First-principles data

Bis(ethylbenzene)molybdenum adsorbed on amorphous HfO2 with 6.7 OH per nm² (1.19 nm² cell) was studied in r2SCAN+rVV10 (remark: crowded by its periodic images; one patch of a glass that a learned potential made), where its shortest adsorbate–surface H–Hf distance (H of the adsorbate, Hf of the surface) equals 2.88 Å and its net Bader charge of the adsorbed molecule equals 0.03 e.